GeAsSe (Pnna), Te_Se by r2SCAN+rVV10 → Bader charge of the Te atom (defect charge 0) -0.21 e
α-Bi2Se3, Te_Se, on the 6c site with 3 Bi neighbours at a mean 2.85 Å by r2SCAN+rVV10 → Bader charge of the Te atom (defect charge 0) -0.38 e